Formula; Symmetry; Case; Functional; Remark; Result; expt.
(010)-oriented Pt₈Ta₃Ti surface; Amm2; -; DFT (r2SCAN); -; surface energy 2.40 J/m²; -
Al₄Cs₂NiSi₂; Ccce; -; r2SCAN+rVV10; -; "shear modulus 17 GPa; Young's modulus 41 GPa"; -
AlNdO₃; Cmcm; -; DFT (r2SCAN); -; "density 5.15 g/cm³; energy above competing phases 66 meV/atom"; AlNdO3 (perovskite, R-3c): density 6.89 g/cm³ (from unit-cell volume)
Co₂Ga₄GeZn; P2; -; r2SCAN+rVV10; -; bulk modulus 117 GPa; -
CaHORhTe₂; P3m1; -; r2SCAN+rVV10; -; "shear modulus 30.7 GPa; Young's modulus 79.6 GPa"; -
Bi₃S₆Sb; Cm; -; r2SCAN+D4; -; calculated band gap 1.44 eV; -
Mo₃N₂; P6₃/mmc; -; DFT (r2SCAN); -; "density 9.38 g/cm³; energy above competing phases 1 meV/atom; cohesive energy 5.73 eV/atom; states at Fermi level 0.48 per eV per atom"; -
(010)-oriented Au₃CuTi₄ surface; Pmm2; -; DFT-PBEsol; -; surface energy 1.97 J/m²; -
CoGa₅O₉; P1̄; -; DFT (r2SCAN); -; "density 5.96 g/cm³; energy above competing phases 23 meV/atom; cohesive energy 4.90 eV/atom"; -
La₂MgO₆Pd; P2₁/c; -; hybrid DFT (HSE06); -; calculated band gap 3.42 eV; -
N₂OSc₃; Immm; -; DFT (r2SCAN); -; formation energy -2.60 eV per atom; -
Cu₄Dy₂Mg₂S₉Sr₂; C2/m; -; DFT (r2SCAN); 4f moments left out; net magnetic moment 0.00 μB per atom; -
ReAlGe; I4mm; -; DFT (r2SCAN); -; "shear modulus 164 GPa; Young's modulus 390 GPa"; -
In₂O₄Pd; P2₁/c; -; r2SCAN+rVV10; -; volume 12.3 Å³ per atom; -
TaCo4Ga3; Pmmn; (001) surface; DFT (r2SCAN); on (001), O next to Ga, H to Co; "barrier to splitting gaseous H2O in r2SCAN 0.72 eV; barrier to splitting adsorbed H2O in r2SCAN 1.09 eV; transition-state energy for splitting H2O in r2SCAN 0.72 eV"; -
O₄Pt₂Th; I4₁/a; -; DFT (r2SCAN); -; formation energy -1.96 eV per atom; -